| Formula | Space group | Case | Method | Remark | Result |
|---|---|---|---|---|---|
| (110) surface of niobium carrying 3.3 F per nm² on the terrace | - | etch step *NbO + *F → NbOF(g) (the Nb is an adatom, and takes F from the terrace), surface unit cell of 1.23 nm² | rev-vdW-DF2//r²SCAN+rVV10 | not checked against measurements; its electronic state is in doubt; the open-shell product is less sure | overall activation barrier including product desorption (maximum energy increase from any state to a subsequent one) 4.89 eV |
| diamond cubic silicon | Fd3̄m | interstitial Os, charge 0, spin 1, about Td symmetry, nucleus: Si with 4 Si at 2.35 to 2.39 Å and 1 Os at 2.71 Å, 2.71 Å from the atom with the most spin, mean of 6 alike | r²SCAN on HSE06 geometries | rough, as it's sensitive to the k-mesh; the isotropic part lacks core polarization | isotropic hyperfine constant a(²⁹Si) 8.10 MHz; A_dip(²⁹Si) (A∥ = A_iso + 2A_dip) 0.66 MHz |